- GaAl3As4 (#10), +1% biaxial strain in the (100) plane: PBE density of states within about 0.2 eV of the Fermi level 0.302 states/eV per atom, energy relative to the unstrained cell 1.564 meV/atom, mean in-plane stress, positive in tension 1.238 GPa
- Fe2CoMn (#160), on the lattice of Fe2CoPt: BLYP density of states within about 0.2 eV of the Fermi level 1.134 states/eV per atom, mean Fermi velocity 2.567 10⁵ m/s, spin polarisation near the Fermi level -29.85 %, largest spin moment on one atom 2.920 μB